Simulation summary

## fluorinated bixbyite Y2O3(111), with 3.1 F per nm², reaction Y* + 3 F* + 3 Al(CH3)3(g) → Y vacancy + Y(CH3)3(g) + 3 AlF(CH3)2(g) at a top Y atom (originally bonded to 3 O and 3 F), 1.94 nm² cell
r²SCAN+rVV10 results
remark: this method missed its lab check on which materials etch
ΔE_overall per atom removed: 10.53 eV

## CuCl₂ bulk [C2/m], etch reaction CuCl2(s) + en(g) → CuCl2(en)(g) (en = ethylenediamine)
r²SCAN+rVV10 results
ΔE_overall per atom removed: 0.08 eV

## fluorinated β-Ga₂O₃(010) with 11.6 F/nm², reaction Ga* + 3 F* + 3 H(Me2amd)(g) → Ga vacancy + Ga(Me2amd)3(g) + 3 HF(g) (Me2amd = N,N'-dimethylacetamidinate) at a top Ga atom (originally bonded to 3 F and 2 O), 1.37 nm² cell
r²SCAN+rVV10 results
remark: this method missed its lab check on which materials etch; the surface is metastable, as it has a lower form
ΔE_overall per atom removed: 5.04 eV

## LaF₃(0001), reaction La* + 3 F* + 3 HNMe2(g) → La vacancy + La(NMe2)3(g) + 3 HF(g) at a top La atom (originally bonded to 9 F), 1.33 nm² cell
RPBE//r²SCAN+rVV10 results
remark: r2SCAN+rVV10 missed its lab check on which materials etch
ΔE_overall per atom removed: 7.82 eV

## ZnO bulk [P63mc], etch reaction ZnO(s) + 2 HCl(g) + 2 NMe3(g) → ZnCl2(NMe3)2(g) + H2O(g)
ωB97M-V//r²SCAN+rVV10 results
remark: only r2SCAN+rVV10 has a lab check's verdict
ΔE_overall per atom removed: -2.16 eV

## InF₃ bulk [R-3c], etch reaction InF3(s) + 2 PMe3(g) → InF3(PMe3)2(g)
HSE06-D3(BJ)//r²SCAN+rVV10 results
remark: only r2SCAN+rVV10 has a lab check's verdict
ΔE_overall per atom removed: 0.56 eV

## fluorinated (0001)-oriented alpha-phase Al₂O₃, fluorine areal density 10.2×10¹⁴ cm⁻², reaction Al* + 3 F* + 2 Hacac(g) → Al vacancy + AlF(acac)2(g) + 2 HF(g) at a top Al atom (originally bonded to 3 F and 3 O), in a rebuilt form of the surface, 1.37 nm² cell
rev-vdW-DF2//r²SCAN+rVV10 results
remark: r2SCAN+rVV10 missed its lab check on which materials etch; the starting site has a lower form; the surface has many rebuilt forms, and lower ones may exist
ΔE_overall per atom removed: 3.16 eV

## AlF₃ bulk [R-3c], etch reaction AlF3(s) + 2 NMe3(g) → AlF3(NMe3)2(g)
r²SCAN+rVV10 results
ΔE_overall per atom removed: 0.21 eV